{"formula": "amorphous SiO2 with 4.1 OH per nm²", "case": "etch step (*O)SiF3 + H2O(g) → *OH + SiF3(OH)(g) (H2O breaking the last Si-O back bond; once the site has reacted with 1 HF), at a site where one Si atom starts bonded to F at 1.56, F at 1.57, F at 1.57, O at 1.59 Å, 1.45 nm² cell", "xc": "ωB97M-V//r2SCAN+rVV10 with a CCSD(T) cluster correction", "remark": "r2SCAN+rVV10 missed its lab check on barriers; a higher saddle may lie on the way; one patch of a glass that a learned potential made; one site of one small amorphous model; the surface is metastable, as it has a lower form", "intrinsic barrier from the adsorbed state [eV]": 1.44, "transition-state energy relative to the separated reactants [eV]": 0.70, "reverse activation energy from the adsorbed products [eV]": 1.24}
{"formula": "2×1-reconstructed Si0.5Ge0.5(100) surface, one H per dimer atom", "case": "etch step (*Ge)2(*GeH)SiF + HF(g) + H2O(g) → (*Ge)2SiF2 + *GeH2 + H2O(g) (HF breaking the Si-Ge dimer bond, with H2O as the proton's relay), at a site where one Si atom starts bonded to F at 1.61, Ge at 2.38, Ge at 2.39, Ge at 2.45 Å, 1.22 nm² cell", "xc": "rev-vdW-DF2//r2SCAN+rVV10", "remark": "r2SCAN+rVV10 missed its lab check on barriers; a higher saddle may lie on the way; a lower path may exist; one random arrangement of the alloy; the saddle covers only a later part of the step", "intrinsic barrier from the adsorbed state [eV]": 0.85, "transition-state energy relative to the separated reactants [eV]": 0.06}
{"formula": "(2×1) Si(100) with one chlorine atom chemisorbed on each atom of the surface dimers", "case": "etch step (*Si)2(*SiCl)Si• + CH3F(g) → (*Si)2(*SiCl)SiF + CH3(g) (the dangling bond taking F from CH3F), 1.18 nm² cell", "xc": "r2SCAN+rVV10", "remark": "this method missed its lab check on barriers; semilocal DFT tends to lower or remove radicals' barriers", "ΔE‡ relative to the adsorbed reactants [eV]": 0.51, "transition-state energy relative to the separated reactants [eV]": 0.31, "reverse activation energy relative to the adsorbed products [eV]": 1.39, "effective barrier (largest energy rise from an earlier to a later state along the pathway, including desorption) [eV]": 0.51}
{"formula": "β-phase Si3N4 (0001) surface functionalized with NH2 at 6.0 groups/nm² and NH at 6.0 groups/nm²", "case": "etch step (*N)2(*NH)SnF + HF(g) + H2O(g) → (*N)2SnF2···*NH2 + H2O(g) (HF adding across the Sn-N back bond (to *NH), with H2O as the proton's relay; Sn in place of the reacting Si atom), 1.50 nm² cell", "xc": "RPBE//r2SCAN+rVV10", "remark": "r2SCAN+rVV10 missed its lab check on barriers; a lower path may exist", "ΔE‡ relative to the adsorbed reactants [eV]": 1.64, "transition-state energy relative to the separated reactants [eV]": 0.87, "reverse activation energy relative to the adsorbed products [eV]": 1.57}